Simulation summary

LAK on r²SCAN geometries predicts that an In atom (bonded to 6 O; 2.69 Å from the defect) at interstitial H (charge -1; as a hydroxyl; nearest metals In at 2.6 Å, In at 2.7 Å, In at 2.8 Å, In at 2.9 Å and In at 3.0 Å) in non-crystalline In₂O₃ (remark: such values missed their lab check, which had only other elements; a learned potential made the glass; metals trap two of the electrons, and in HSE06 such forms are almost never as stable as charge +1; includes a lasting rearrangement of the glass) has a nuclear quadrupole interaction constant C_Q(¹¹⁵In) of 152 MHz.

r²SCAN predicts that a nitrogen-for-oxygen substitution in MgO [Fm3̄m, cubic] (charge state +1, 2 unpaired electrons) has a N-Mg bond length (6 nearest Mg atoms) of 2.20 Å and a N–Mg bond-stretching stiffness for each of the 6 Mg atoms closest to N of 2.1 eV/Å².

LDA gives a 4-layer stack of BN in Ab Ca Bc Cb stacking (stacking order: bottom → top, anions: uppercase) (remark: not checked against measurements) a vacuum-aligned VBM (upper-side vacuum) of -6.134 eV and a conduction band edge E_c relative to the vacuum level on the upper side of -2.089 eV.

harmonic transition-state theory on optB88-vdW//rev-vdW-DF2 predicts that the elementary step AlHI* → AlI* + H* at the Al/Ni-terminated (110) surface of NiAl (remark: the same calculation in rev-vdW-DF2 missed its lab check on barriers) has a lg(k_fwd/s⁻¹) at 200 °C of 12.5, a lg(k_fwd/s⁻¹) at 300 °C of 12.7, a lg(k_fwd/s⁻¹) at 400 °C of 12.8 and a log10 of the reverse rate constant in s⁻¹ at 300 °C, per site at unit coverages of 11.4.

optB88-vdW//r²SCAN+rVV10 predicts that the reaction O-H* + Hf(NMe2)4 → O-Hf(NMe2)3* + HNMe2 (Hf(NMe2)4 = tetrakis(dimethylamido)hafnium) at a full inhibitor layer of ethanol (bound by EtOH + OH* → C2H5O* + H2O; 5.9 per nm²) on amorphous HfO2 with 6.7 OH per nm² (1.19 nm² cell) (remark: not checked against measurements; a lower path may exist; from a constrained structure, not a true saddle; one patch of a glass that a learned potential made) has a transition-state energy referenced to the reactants at infinite separation of 3.20 eV, an activation energy E_a referenced to the adsorbed state of 4.29 eV and a ΔE_TS, inhibited minus uninhibited surface, each at its best site of 5.22 eV.

HSE06 predicts that a selenium-for-oxygen substitution in sapphire (Al₂O₃) (net spin 1 μB at charge +3 and 0 μB at charge +2, in a metastable form at charge +3 and +2) (remark: one charge is never the lowest (negative U); such values missed their lab check) has an energy released on relaxing charge state +3 from the equilibrium geometry of charge state +2 to its own of 1.98 eV and an energy released on relaxing charge state +2 from the equilibrium geometry of charge state +3 to its own of 2.27 eV.

ωB97M-V/SMD//B3LYP-D4 with no outer waters predicts that [In(NH₃)(OH)(H₂O)₄]²⁺(aq) (S = 0 state in an octahedral environment) has an In–NH3 Wiberg bond index of 0.39, an In-OH bond order (Wiberg) of 0.60, a min. In–O(aqua) Wiberg bond order (WBO) of 0.27 and a largest Wiberg index between indium and any aqua ligand of 0.28.

BEEF-vdW on rescaled rev-vdW-DF2 geometries gives Cl incorporated interstitially just under the mixed Ni–Si termination of NiSi(111) (axes b < a < c, 1.3 Cl atoms/nm², most stable site 2.15 to 4.3 Å deep) (remark: the same calculation in rev-vdW-DF2 missed its lab check on pure metals; a whole plane shifted sideways, so it may depend on the slab's size; metastable, as a structure with a displaced host atom lies over 1 eV lower) an absorption energy of chlorine with respect to gaseous HCl minus half a molecule of H₂ (negative values are exothermic) of 5.43 eV and an E_rel with respect to Cl_ads of 6.95 eV.

r²SCAN+rVV10 predicts that the reaction NH3(g) → NH2* + H* (dissociative adsorption) at two neighbouring rebonded atoms at a step's foot (bare Si and bare Si) on clean Si(001)-2×1 with rebonded SB steps (4.73 nm² cell) (remark: other bonds change too; the steps were kept buckled, though a level form with spins is lower in some methods) has a zero-point vibrational energy (ZPVE) correction to the adsorption energy of the reactant before it reacts of 0.15 eV and a difference in zero-point energy between the product and the separated reactants (product minus reactants) of 0.00 eV.

RPBE//r²SCAN+rVV10 predicts that the reaction Ge-H* + HfCl4 → Ge-HfCl3* + HCl (ligand exchange on a hydrogen-ended surface) on Ge(111), with one H on each top Ge atom (1.25 nm² cell) (remark: not checked against measurements) has an E_a (relative to the adsorbed state) of 1.86 eV, an apparent barrier referenced to separated reactants of 2.25 eV, an energy barrier of the reverse surface reaction, from adsorbed products of 0.35 eV and an E_a,overall incl. desorption (largest energy increase from any state to a later one) of 2.25 eV.

r²SCAN+rVV10//rev-vdW-DF2 gives atomic Al adlayer on Ir(211) (1.09 nm² of surface per periodic cell) (remark: not checked against measurements; lies above a mixture of thinner and denser layers in rev-vdW-DF2) a ΔE_f per adsorbate at 9.1 nm^-2 vs. Al(s), mean of -1.92 eV, a ΔE_f per adsorbate at 11.9 nm^-2 vs. Al(s), mean of -1.69 eV and a ΔE_f per adsorbate at 12.8 nm^-2 vs. Al(s), mean of -1.56 eV.

r²SCAN+rVV10 gives a Si atom (in C3H9Si; bonded to 3 C, and to N of the surface) of the adsorbed product of the step SiMe3Cl → SiMe3* + Cl* on pristine TiN (100) facet (adsorption density 0.86 nm⁻²) (remark: the product may have lower forms) a smallest bond length d(Si–C) of 1.87 Å, a Si-C bond length (max) of 1.89 Å, a bond length between adsorbate Si and surface N of 1.76 Å and a Δz above the uppermost heavy atom of the adsorbate-free surface of 2.0 Å.